Sr2Ag2Ge (C2/c), (010) surface, 11.9 Å film by HSE06 → mean density of states in a window of roughly ±0.2 eV centred on E_F 0.348 states/eV per atom
Co3 Rh3 W2 (P-6m2, no. 187), neutral missing tungsten atom (site 1 of 2), 24-atom supercell by HSE06 → mean density of states in a window of roughly ±0.4 eV centred on E_F 0.411 states/eV per atom, near-E_F spin polarization -9.89 %, net spin magnetization integrated over the cell 16.81 μ_B, largest local magnetic moment (spin contribution) 2.102 μ_B
C6 Mo1 Ta4 V1 (C2/m, no. 12), (100) facet, film thickness 9.3 Å by LDA → calculated VBM–CBM gap 0.00 eV
Ge2 Si5 Sn5 (P1, no. 1), neutral germanium on the tin site (site 2 of 5), 24-atom cell, chemical potentials of the pure elements by vdW-DF3-opt1 (remark: doubtful: it includes the strain energy of another functional's geometry) → formation enthalpy -0.06 eV
Cr2 Ni1 S4 (C2/m, no. 12) by r2SCAN → largest local magnetic moment (spin contribution) 2.945 μ_B [lab value: ordered moment = 2 μB (monoclinic, for Cr, neutron diffraction)]
SrNi2Ge (R-3m) by PET-OMat-S (machine-learned potential) → lowest optical phonon frequency at Γ (imaginary shown as negative) 72.39 cm^-1
Ag1 In1 Ti1 (C2/m, no. 12), (100) facet, film thickness 7.1 Å by HSE12 → magnetic moment 0.31 μ_B/atom
Al2 As5 Ga1 In3 P1 (Cm, no. 8) by SCAN+rVV10 → direction-averaged hole mass m_h (harmonic mean) 0.146 mₑ
Ag2 Bi2 O2 S1 Se1 (P4mm, no. 99), antimony-for-bismuth substitution (site 2 of 2), substitution level 1/8 by rVV10 → substitution energy 0.27 eV
Hf2 In3 Mg1 (P4/mmm, no. 123), (110) facet, film thickness 8.8 Å by LDA → work function φ 4.14 eV
L10 NbIr by LDA → mean density of states in a window of roughly ±0.4 eV centred on E_F 0.801 states/eV per atom
Hf1 Pt1 Se6 Sn1, vanadium-for-tin substitution in a sheet, substitution level 1/4 by PBEsol → work function φ 5.47 eV
Al8 Cu2 Mo1 W1 (P312, no. 149), neutral missing copper atom (next to 9 Al and 3 Mo), 36-atom cell, chemical potentials of the pure elements by PBEsol → formation enthalpy 1.25 eV
Co1 Ir2 Mo1 (I4/mmm, no. 139), (100) facet, film thickness 7.6 Å by r²SCAN+rVV10 → work function φ 5.07 eV
rock-salt PbTe (Fm-3m), (110) surface, 11.4 Å film by SevenNet-l3i5 (machine-learned potential) → E_surf 0.35 J/m^2
Mg2Cu5Ga4 (Fmmm), neutral Cu-on-Mg antisite, 33-atom cell by HSE06 → mean density of states in a window of roughly ±0.4 eV centred on E_F 0.234 states/eV per atom